{"compound": "zincblende CdTe", "space_group": "F-43m", "system": "vanadium incorporated on the cadmium sublattice", "method": "r2SCAN+rVV10", "d_min(V–Te), q = 0 [Å]": 2.74, "off-center displacement of V (charge state 0) [Å]": 0.11}
{"compound": "V_Mo–Vac_Te defect complex in free-standing monolayer 2H-MoTe2", "method": "HSE06", "remark": "such sites, shapes and spins missed their lab check", "shortest V–Te bond length, charge state +1 [Å]": 2.61, "Bader (QTAIM) charge of the V atom, q = +1 [e]": 1.06, "shortest V–Te bond length, charge state 0 [Å]": 2.62, "Bader (QTAIM) charge of the V atom, q = 0 [e]": 1.05, "shortest V–Te bond length, charge state -1 [Å]": 2.56, "Bader (QTAIM) charge of the V atom, q = -1 [e]": 1.04}